r2SCAN meta-GGA gives Ti$_8$C$_3$N$_4$ (space group C2/m) a net spin moment of 0.00 Bohr magnetons per atom.